DFT results

Calculations on the reaction Ru(Me-amd)2(CO)2* → Ru(CH3NC(CH3)NCH2)(Me-amd)(CO)2* + H* on Ru(0001) precovered with 23.9 B per nm² (1.59 nm² cell, Me-amd: N,N'-dimethylacetamidinate) with RPBE//rev-vdW-DF2 (remark: the saddle has no imaginary mode on a rigid slab; the surface itself rearranges; the search may have missed a lower arrangement of the layer) yield a transition-state energy referenced to the vapour-phase reactant of 0.39 eV.
With r2SCAN, we obtain for an O atom (bonded to 2 Ga and 1 Zn; 2.43 Å from the defect) at an O vacancy holding two H (charge +2; as one H on metal and a hydroxyl; the missing O was bonded to 1 Ga and 3 Zn; nearest metals Ga at 1.7 Å, Zn at 2.1 Å, Zn at 2.3 Å, Zn at 2.9 Å and Ga at 3.4 Å) in amorphous gallium zinc oxide with an atomic Ga:Zn ratio of 1:2 (remark: not checked against measurements; a learned potential made the glass; without the cell's charged background, about 0.2 eV higher per unit of positive charge; with the core hole its sign may differ) an O 1s binding energy shift without final-state effects, relative to the O average in the defect-free film of 0.24 eV and a defect-induced initial-state shift in the O 1s binding energy of the same atom of 0.21 eV.
With LDA on r2SCAN+rVV10 geometries, we obtain for an unsupported (011) nanosheet comprising 8 cationic layers of orthorhombic Pca21-ZrO2 (c is the polar axis, positive surface N-doped and negative surface F-doped, each on 1 of its O sites per 38 Å² cell) (remark: not checked against measurements; the bare film is only metastable) an energy change from the bare film (per pair of charges put on the faces, taking up HF and NH3 and giving off H2O, negative if favorable) of 0.080 eV.
With RPBE//rev-vdW-DF2, we obtain for Al(CH3)2Cl_ad on the CoAl(110) facet terminated by both Al and Co and already bearing CH2CHCH2 at a surface density of 3.3 nm⁻² (cell cross-section 0.91 nm^2) (remark: the same calculation in rev-vdW-DF2 missed its lab check on clean surfaces) a surface binding energy of the adsorbate, Eb (negative if bound) of 0.23 eV.
With HSE06, we obtain for Nb on Mg's site in MgO (Fm-3m) (net spin 2 μB at charge +1 and 3 μB at charge 0) (remark: such energies were too low in their lab check) an Eem for electron capture at q = +1 (vertical, if radiative) of 0.62 eV, a vertical defect-to-conduction-band transition energy, initial charge 0 of 3.11 eV, a vertical emission energy for radiative hole capture at charge state 0 of 3.43 eV and a vertical absorption energy for exciting a valence band electron to the defect at charge +1 of 5.92 eV.
With r2SCAN+rVV10, we obtain for GeO2(110) (rutile, initially clean) following 1:2 O-to-F exchange of 3.7 O/nm² (1.07 nm^2 surface supercell) (remark: from a provisional projection; sensitive to the slab's thickness) an average Ge-O back-bond ICOHP before surface modification (bonds that stay intact, surface Ge that receives 1 added F) of -5.73 eV and an ICOHP_avg,after of retained Ge–O back bonds for surface Ge coordinated by 1 added F of -5.61 eV.
Calculations on interstitial Cl in non-crystalline In-Ga oxide of metal ratio In:Ga = 2:1 (charge -1, as a chloride ion, with Cl bonded to In at 2.49 Å, In at 2.86 Å) with r2SCAN (remark: a learned potential made the glass) yield a harmonic frequency of the defect's highest localized mode with the host clamped of 254 cm^-1 and a Bader charge of that Cl of -0.67 e.
Calculations on CH3CH2OH adsorbed on a (111) rhodium surface already carrying 1.9 ethylcyclopentadienyl ligands per square nanometer (cell cross-section 1.57 nm^2) with r2SCAN+rVV10//rev-vdW-DF2 (remark: the same calculation in rev-vdW-DF2 missed its lab check on clean surfaces; the slab's lower magnetic state isn't used) yield a surface binding energy of the adsorbate, Eb (negative if bound) of -0.63 eV.